Calculated properties

Task: estimate the r2SCAN+rVV10 result for the reaction O-Zr(C5H5)(NMe2)2* → O-ZrH(C5H5)(NMe2)* + MeN=CH2 (β-hydride elimination; following O-H* + ZrCp(NMe2)3 → O-Zr(C5H5)(NMe2)2* + HNMe2; the grafted Zr is bonded to one O of the surface) on α-cristobalite SiO2(101) surface with a single-silanol density of 4.9 nm⁻² (1.63 nm² cell).
Answer: bond distance of the new Zr-H bond in the product state 1.93 Å